First-principles data

| Compound | Symmetry | System | Method | Remark | Result |
|---|---|---|---|---|---|
| η-AuSn4 | Ccce | biaxial ε∥ = -1.6%, (010) plane | AM05 | doubtful | E(ε) − E(0) 3.601 meV/atom |
| PbCd4Se5 | Imm2 | shear strain of +1.8% between the [100] and [010] directions | PBEsol+D3(BJ) | - | E(ε) − E(0) 0.150 meV/atom; shearing stress 0.096 GPa |
| half-Heusler lithium zinc arsenide | F-43m | -1% uniaxial deformation along [110] | SevenNet-l3i5 (machine-learned potential) | - | E(ε) − E(0) 0.445 meV/atom; tension-positive uniaxial stress -0.803 GPa |
| Al5C3N | P63mc | biaxial ε∥ = +1.5%, (10-10) plane | GGA-PBEsol | - | E(ε) − E(0) 5.634 meV/atom; average in-plane stress (tensile positive) 5.206 GPa |
| HfMoSi2C4 | P3m1 | biaxial ε∥ = +2%, (0001) plane | r2SCAN meta-GGA | - | E(ε) − E(0) 12.09 meV/atom; average in-plane stress (tensile positive) 7.522 GPa |
| Cu2CdSnSe3Te | Cm | -0.5% biaxial strain in the (010) plane | BEEF-vdW | - | E(ε) − E(0) 0.375 meV/atom; average in-plane stress (tensile positive) -0.404 GPa |
| SnGe3S2Se2 | R3m | biaxial ε∥ = -1%, (0001) plane | r2SCAN meta-GGA | doubtful: it relaxed to a cell whose proportions differ from the given one's by over 8% | E(ε) − E(0) 0.732 meV/atom; average in-plane stress (tensile positive) -0.453 GPa |
| lithium niobite | P63/mmc | biaxial ε∥ = +1%, (10-10) plane | r2SCAN meta-GGA | - | E(ε) − E(0) 2.129 meV/atom; average in-plane stress (tensile positive) 3.508 GPa |
| Ti2Ag | I4/mmm | +1% uniaxial deformation along [100] | MACE-MPA-0 (machine-learned potential) | - | E(ε) − E(0) 0.762 meV/atom; tension-positive uniaxial stress 1.408 GPa |
| scandium(III) sulfide | R-3c | biaxial ε∥ = +1.6%, (11-20) plane | GGA-PBEsol | - | E(ε) − E(0) 3.976 meV/atom; average in-plane stress (tensile positive) 1.934 GPa |
| 2H-silicon | - | shear strain of +3% between the [1-100] and [0001] directions | modified Tersoff (force field) | - | E(ε) − E(0) 3.302 meV/atom; shearing stress 1.746 GPa |
| GaBP2 | R3m | +1% biaxial strain in the (0001) plane | GGA-PBEsol | - | E(ε) − E(0) 2.319 meV/atom; average in-plane stress (tensile positive) 2.373 GPa |